Calculated properties

compound	case	functional	remark	binding energy of the occupied level numbered 21 from the HOMO, degenerate sets counted once [eV]	binding energy of the occupied level numbered 22 from the HOMO, degenerate sets counted once [eV]	binding energy of the occupied level numbered 23 from the HOMO, degenerate sets counted once [eV]	binding energy of the occupied level numbered 24 from the HOMO, degenerate sets counted once [eV]	binding energy of the occupied level numbered 25 from the HOMO, degenerate sets counted once [eV]	binding energy of the occupied level numbered 26 from the HOMO, degenerate sets counted once [eV]
gaseous P(NEt2)2(OH)	name: bis(diethylamino)(hydroxy)phosphine	G0W0@ωB97X-D3(BJ)//ωB97X-D3(BJ)	not checked against measurements	20.6	20.9	22.8	23.4	24.2	27.5